Computed values

Crystal  Symmetry  Functional  Highest principal lattice thermal conductivity at 300 K from the Peierls–Boltzmann equation with the HSE06 hybrid functional [W m-1 K-1]
TmCuO₂  R-3m, no. 166  HSE06 hybrid DFT  33.96